First-principles data

Task: estimate the HSE06 result for O4 Sn1 V1 (space group No. 65).
Answer: calculated band gap 2.72 eV

Q: What does rev-vdW-DF2 give for a Hf1 N3 Ru1 Ti1(010) slab (space group No. 44) (6.2 Å film)?
A: The work function is 3.63 eV.